First-principles data

crystal, symmetry, case, method, remark, result
amorphous InGaZnO4 (cooled at 3 K/ps), -, "O atom (bonded to 1 In and 2 Ga; 3.35 Å from the defect) at interstitial H (charge +1; as a hydroxyl; nearest metals In at 2.6 Å, In at 2.6 Å, In at 2.6 Å, Zn at 2.7 Å and Zn at 3.0 Å)", LAK on r2SCAN geometries, such values missed their lab check; a learned potential made the glass, C_Q(¹⁷O) 4.96 MHz
Al(N(CH3)2)(iPr-amd) adsorbed on Al/Cu-terminated θ-CuAl2(101), -, "iPr-amd: N,N'-diisopropylacetamidinate", optB88-vdW//rev-vdW-DF2, the same calculation in rev-vdW-DF2 missed its lab check, "ΔE_form (ref. Al(s), CH4(g), NH3(g), H2(g)) 4.92 eV"
bilayer model 2 of a-SiO2 on top of a-InGaZnO4, -, Si atom (bonded to 4 O at 1.61 to 1.64 Å; 6.1 Å from the defect's centre; 1.1 Å into the amorphous SiO2 from the interface) at an O vacancy with added H (charge +3; 0.6 Å into the amorphous InGaZnO4 from the interface) in a stack, r2SCAN ΔSCF on HSE06 geometries, atoms' shifts narrowly missed their lab check; one small model of the interface; includes a wider rearrangement of the stack; atoms move off their sites; the passivant doesn't stay bonded at the defect; the frozen core made Si's shifts 12% too large in test molecules, Si 2p XPS peak shift toward higher binding energy from the average position inside the amorphous SiO2 before the defect is introduced 0.66 eV
4H-silicon carbide, -, "defect pair of a Cl substitutional on C and interstitial F, 4H polytype, charge +1, spin 1/2, on the hexagonal site of C, about C1 symmetry, nucleus: Si with 4 C at 1.87 to 1.90 Å, 3.15 Å from the atom with the most spin", HSE, the isotropic part lacks core polarization, eigenvalue of A(²⁹Si) closest to zero -22.6 MHz; median-magnitude eigenvalue of A(²⁹Si) -22.8 MHz; ²⁹Si A-tensor eigenvalue of greatest magnitude -26.3 MHz
Co(0001) with no preadsorbed species, -, "band of the C-H stretch of CH bonded to two C (2 modes per cell) at the reacting site after the step aniline → NHPh* + H* (aniline dissociates at a bond to H), cell area 0.8 nm²", r2SCAN+rVV10, not checked against measurements; the product may have lower forms, IR intensity per cell with the field normal to the surface 0.0 km/mol
polar orthorhombic ZrO2 (space group Pca2_1) with 6.25% of the cations replaced by Ge and 6.25% by Ti, -, "mechanically free, single Zr28Ge2Ti2O64 SQS, monodomain, long axis as 1, polarization as 3, sign of P taken from the fluorite reference", HSE, "not checked against measurements; the polar phase is strongly distorted; uncertain, as one strain is very soft", 33 component of the piezoelectric strain tensor d -6.1 pm/V; 31 component of the piezoelectric strain tensor d -15.4 pm/V; 32 component of the piezoelectric strain tensor d 2.4 pm/V; 15 component of the piezoelectric strain tensor d -21.8 pm/V; 24 component of the piezoelectric strain tensor d 12.0 pm/V
VN, P-6m2, "dissolved Mn, rich limits set by the pure elements or spontaneous vacancies, ignoring other compounds", optB86b-vdW on r2SCAN geometries, the same calculation in r2SCAN missed its lab check, "equilibrium Ea for V-vacancy-assisted diffusion from the ground-state site, V-rich 7.11 eV; equilibrium activation energy for diffusion by the V vacancy mechanism, relative to its most stable site (N-rich limit) 4.38 eV"
amorphous In-Ga-Zn-O (In:Ga:Zn = 3:1:1), -, "In atom (bonded to 6 O; 3.74 Å from the defect) at an O vacancy with one H 3.6 Å away (charge -1; as H on metal; the missing O was bonded to 3 In; the metals nearest to the vacant site are Ga at 1.7 Å, In at 1.7 Å, In at 2.3 Å, In at 3.1 Å and In at 3.1 Å)", HSE06 on r2SCAN geometries, "such values missed their lab check, which had only other elements; a learned potential made the glass; it may ionize in a larger cell; metals trap two of the electrons, and in HSE06 such forms are almost never as stable as charge +1", ¹¹⁵In NQCC (C_Q) -225 MHz
"W/o-ZrO2/W stack in short circuit ((001)-oriented Pca2_1 film, (110)-oriented metal)", -, "8 cation planes thick, bcc W strained to fit the film, abrupt single-domain model, polarization counted from cubic fluorite, with 1/2 O added and 1/2 H added for each outermost cation at its top interface", r2SCAN+rVV10, not checked against measurements, change in mean electron barrier of both interfaces on polarization reversal (Pup − P_down) -0.23 eV; ΔE (Pup state minus P_down state) 0.09 J/m2; VTE at which both polarities are equally favorable in energy (first-order estimate) -0.08 V
(110) facet of NiF2, -, "reaction NiI* + F* → Ni vacancy + NiFI(g) at a top Ni atom (originally bonded to 5 F), 1.20 nm² surface cell", HSE06-D3(BJ)//r2SCAN+rVV10, not checked against measurements, etch product desorption energy 4.86 eV
bare zinc-blende ZnS(110), -, "C atom (bonded to 3 H and C) of intact adsorbed EtOH, surface coverage 0.82 nm⁻²", HSE06 ΔSCF on r2SCAN+rVV10 geometries, "its lab check passed, but had no case like this", "C 1s binding energy (referenced to the vacuum level of the adsorbate-free surface, calibrated to one measured line) 290.65 eV"
niobium trialuminide, I4/mmm, "migration of the Cl interstitial, along the fastest axis, which lies in the (001) plane, Cl2 pressure of 1 bar, dilute-solution approximation, ignoring compound phases", r2SCAN + harmonic transition-state theory, not checked against measurements, "log10 P (permeability in atoms/m/s, T = 100 °C) -62.1; log10 P (permeability in atoms/m/s, T = 400 °C) -26.5; log10 P (permeability in atoms/m/s, T = 800 °C) -9.9"
BH3 adsorbed on Ru(0001) precovered with 1.3 hfac per nm², -, "1.59 nm² cell, hfac: hexafluoroacetylacetonate", rev-vdW-DF2, this method missed its lab check on clean surfaces, E_ads (negative if bound) -3.06 eV
Ga-site vacancy close to the HfO2/GaN(0001) interface, -, "1.6 Å into the GaN from interface 2, the N face, (000-1), of GaN against HfO2, at a site bonded to 4 N, Fermi level at the VBM of GaN, against α-Ga", HSE, one site in one model; the defect moves or rebonds away from this site; includes a wider rearrangement of the stack; not converged with the cell's size; a hybrid's energy for a metal is a doubtful reference; not checked against measurements, formation energy (q = +4) -2.01 eV
CH2CCH(CH2)O/Rh(100), -, -, optB88-vdW//rev-vdW-DF2, the same calculation in rev-vdW-DF2 missed its lab check, "formation energy relative to CH4(g), H2O(g) and H2(g) 3.80 eV"
"Mo/o-Hf0.5Zr0.5O2/Mo stack in short circuit ((001)-oriented Pca2_1 film, (110)-oriented metal)", -, "film 8 cation planes thick, ordered alloying, bcc Mo at the film's in-plane lattice constant, sharp monodomain, cubic fluorite reference for P, Ta monolayer substituting the top electrode's film-side first plane, polarization pointing from the bottom interface toward the top", r2SCAN+rVV10, not checked against measurements, change in the top-interface n-type Schottky barrier height relative to the unmodified interface -0.29 eV
amorphous In-Ga-Zn oxide (In:Ga:Zn = 4:1:1), -, "O atom (bonded to 4 In; 2.84 Å from the defect) at interstitial H (charge +1; as a hydroxyl; nearest metals Zn at 2.4 Å, Ga at 2.5 Å, In at 2.6 Å, In at 2.8 Å and In at 2.9 Å)", r²SCAN, "not checked against measurements; a learned potential made the glass; without the cell's charged background, about 0.2 eV higher per unit of positive charge; with the core hole its sign may differ", initial-state contribution to the O 1s binding energy shift from the average over O atoms in the defect-free film 0.54 eV; initial-state O 1s core-level shift (CLS) from the same atom's binding energy in the pristine structure 0.12 eV
amorphous In-Ga-Zn oxide (In:Ga:Zn = 1:1:2), -, "Zn atom (bonded to 4 O at 1.90 to 2.01 Å), defect-free, quenched sample 7", r2SCAN with semicore states, such values missed their lab check; a learned potential made the glass, ⁶⁷Zn C_Q 13.6 MHz
wurtzite aluminum nitride, P6_3mc, "defect pair of a Ge substitutional on Al and an Y substitutional on Al, charge 0, spin 1/2, about C1 symmetry, nucleus: Y with 5 N at 2.16 to 2.93 Å, part of the defect, 2.92 Å from the atom with the most spin", DD-PBE0 on HSE06 geometries, this charge is never the stable one, atomic spin population (Voronoi partitioning) 0.119 electrons
clean m-HfO2(-111), -, "N atom (bonded to 2 C and Zr, and to Hf of the surface; N-C 1.46 to 1.48 Å, N-Zr 2.37 Å, N-surface Hf 2.37 Å) of intact adsorbed ZrCp(NMe2)3, surface coverage 0.76 nm⁻²", PBEsol ΔSCF on r2SCAN+rVV10 geometries, "its lab check passed, but had no case like this", "N 1s binding energy (referenced to the vacuum level of the adsorbate-free surface, calibrated to one measured line) 403.35 eV"
polar orthorhombic ZrO2 (No. 29) with 1.56% of the anions replaced by C and 1.56% of the O sites vacant to balance charge, -, "stress-free Zr32CO62 cell, monodomain, 1 = long axis, 3 = polarization direction with fluorite as the nonpolar reference", HSE, not checked against measurements, piezoelectric tensor component e33 -0.93 C m⁻²; piezoelectric tensor component e31 -1.57 C m⁻²; piezoelectric tensor component e32 -1.46 C m⁻²; piezoelectric tensor component e15 -0.19 C m⁻²; piezoelectric tensor component e24 0.78 C m⁻²
Ir_i in amorphous HfAl2O5, -, "q = -1 e, Fermi level in mid-gap, arithmetic mean over the global-minimum sites of the cells", PBEsol on r2SCAN geometries, not checked against measurements; a learned potential made the glass; the glass settled further in some cells, E_sol vs. bulk Ir 4.17 eV; E_sol vs. isolated Ir atom -4.20 eV
amorphous GaZnO_x (Ga/Zn = 2/1), -, "O atom (neighbours Ga at 1.81 Å (which has 4 O), Ga at 1.84 Å (5 O), Zn at 2.06 Å (4 O); 3.53 Å from the defect) at an O vacancy (charge 0; the missing O was bonded to 2 Ga and 1 Zn; nearest metals Ga at 1.4 Å, Ga at 1.6 Å, Zn at 2.4 Å, Ga at 3.1 Å and Ga at 3.3 Å), broadened by 1 eV, energy scale aligned to the experimental peak of ZnO", LAK with a full core hole on r2SCAN geometries, such values missed their lab check; a learned potential made the glass, O K-edge absorption threshold (taken at a cross-section of 0.25 Mb) 532.22 eV; center of mass of the O K-edge XAS spectrum between 528 and 548 eV 538.85 eV; location of the 1st of 4 maxima in the O K-edge absorption cross-section 535.5 eV; O K-edge photoabsorption peak location (no. 2 of 4) 539.8 eV; photon energy at the 3rd of 4 O K-edge absorption maxima 543.3 eV; O K-edge XAS peak position (4th of 4 peaks) 547.3 eV
"In(CH3)(NH2)2 + NH3 → In(NH2)3 + CH4 TS (protolysis, gas phase)", -, on the singlet surface, ωB97X-D3(BJ), -, d(In–C) of the breaking bond 2.47 Å; Mayer bond order of the breaking In–C bond 0.50; d(H–N) of the breaking bond 1.32 Å; Mayer bond order of the breaking H–N bond 0.42; interatomic distance R(In-N) of the incipient bond 2.17 Å; Mayer bond order (MBO) of the In–N bond being formed 0.58